Simulation summary

We ran rev-vdW-DF2 on CrMoO6 (P21/m) and found that its mean distance d_avg of the 5 nearest atoms from the Cr site is 1.803 Å.